Computed values

At the transition-state theory on r²SCAN+rVV10 (no better than guessing on published processes) level, the initial uptake of tricarbonyl(trimethylenemethane)ruthenium after the inhibitor acetic acid (100 Pa; a layer with a one-molecule gap in each cell wherever it stays) on Si(100)-(2×1) with H-Si-Si-H dimers versus OH-terminated amorphous SiO₂ (4.1 groups/nm²) (precursor supplied at 10 Pa) (remark: this method missed its lab check on sticking probabilities; first steps on ideal surfaces, not a film's selectivity; one patch of a glass that a learned potential made; the limits are for a further step that takes 1 s or no time; the reference surface relaxed to a lower form; the slab has a lower form; this approach missed its lab check on selectivity; uptake on H-terminated Si is rough) shows a lower bound on log10 of the uptake rate on hydrogen-terminated silicon relative to SiO₂ at 250 °C of -2.0 and an upper limit of log10 selectivity (ratio of uptake rates) for H-terminated Si over SiO₂ at 250 °C of 0.3.